Computed values

- iron-cobalt-tantalum-niobium metallic glass (44 at.% Fe, 27 at.% Co, 17 at.% Ta and 12 at.% Nb): r²SCAN (remark: a learned potential made the glass; this method failed its lab check) vibrational thermal conductivity at 300 K 0.63 W/(m K)
- iron-boron-phosphorus metallic glass (71 at.% Fe, 19 at.% B and 10 at.% P): r²SCAN (remark: a learned potential made the glass; this method failed its lab check) vibrational thermal conductivity at 300 K 0.85 W/(m K)
- cobalt-silicon-boron-phosphorus metallic glass (70 at.% Co, 13 at.% Si, 12 at.% B and 5 at.% P): r²SCAN (remark: a learned potential made the glass; this method failed its lab check) vibrational thermal conductivity at 300 K 0.89 W/(m K)
- cobalt-iron-niobium metallic glass (59 at.% Co, 30 at.% Fe and 11 at.% Nb): r²SCAN (remark: a learned potential made the glass; this method failed its lab check) vibrational thermal conductivity at 300 K 0.93 W/(m K)
- cobalt-titanium-boron metallic glass (75 at.% Co, 14 at.% Ti and 11 at.% B): r²SCAN (remark: a learned potential made the glass; this method failed its lab check) vibrational thermal conductivity at 300 K 0.95 W/(m K)
- cobalt-tungsten-boron metallic glass (56 at.% Co, 13 at.% W and 31 at.% B): r²SCAN (remark: a learned potential made the glass; this method failed its lab check) vibrational thermal conductivity at 300 K 0.66 W/(m K)
- iron-cobalt-tantalum-boron metallic glass (55 at.% Fe, 24 at.% Co, 5 at.% Ta and 16 at.% B): r²SCAN (remark: a learned potential made the glass; this method failed its lab check) vibrational thermal conductivity at 300 K 0.80 W/(m K)
- cobalt-boron-phosphorus metallic glass (74 at.% Co, 20 at.% B and 6 at.% P): r²SCAN (remark: a learned potential made the glass; this method failed its lab check) vibrational thermal conductivity at 300 K 0.92 W/(m K)